Calculated properties

Calculations on SiO2 [P3121] (α-quartz type, uniaxial deformation normal to (0001), no lateral cell relaxation) with r2SCAN meta-GGA yield a Si-O bond length (most elongated bond of this type) under a tensile strain of 30% of 1.715 angstrom, a Si-O bond length (most elongated bond of this type) under a tensile strain of 33% of 1.733 angstrom, a Si-O bond length (most elongated bond of this type) under a tensile strain of 36% of 1.750 angstrom, a Si-O bond length (most elongated bond of this type) under a tensile strain of 39% of 1.768 angstrom, a Si-O bond length (most elongated bond of this type) under a tensile strain of 40.5% of 1.797 angstrom and a Si-O bond length (most elongated bond of this type) under a tensile strain of 42% of 1.831 angstrom.